Calculated properties

a-SiO2 with 4.1 surface OH sites per nm², band of the Si-O stretch of OH bonded to Si (mixed with the motion of the slab's own bonds; 3 modes per cell) at the reacting site before the step O-H* + Si(nPr)(OMe)3 → O-Si(nPr)(OMe)2* + MeOH, cell covering 1.5 square nanometres
functional: rev-vdW-DF2
remark: one small patch, and a learned potential made the glass
mean length of the stretching bonds: 1.641 Å

H-terminated Si(100)-(2×1) (one H per dimer atom), band of the antisymmetric C-H stretch of CH2 bonded to C and Si (mixed with the antisymmetric C-H stretch of CH2 bonded to two C; one mode per cell) at the reacting site after the step Si-H* + Si(nPr)Cl3 → Si-Si(nPr)Cl2* + HCl, cell covering 1.2 square nanometres
functional: rev-vdW-DF2
remark: the product may have lower forms
mean length of the stretching bonds: 1.107 Å